Formula	Space group	Functional	Result
2H-TaLiS₂	P6₃/mmc, hexagonal	r2SCAN+rVV10	E_f -1.47 eV/atom
silver tin arsenide (Ag₃SnAs₇)	P2₁/m, monoclinic	Boltzmann equation in the hybrid HSE06	ratio of coherences' conductivity κC to total lattice thermal conductivity at room temperature (Boltzmann equation, HSE06) 6.82 %; HSE06 anisotropy ratio (max/min) of the lattice thermal conductivity at room temperature 1.26; κL along the lowest-κL direction (HSE06, 300 K) 2.00 W/(m·K); mode-averaged phonon linewidth normalized by frequency at room temperature with the HSE06 hybrid functional 2.3 %; average lattice thermal conductivity at room temperature from the Boltzmann transport equation (HSE06) 2.26 W/(m·K)